First-principles data

Calculations on monoclinic ZnAu4Ba8 (C2/m, #12) with r2SCAN meta-GGA yield an average atomic basin volume of barium from Bader analysis of 39.8 Å3, an average atomic basin volume of gold from Bader analysis of 43.3 Å3 and an average atomic basin volume of zinc from Bader analysis of 58.1 Å3.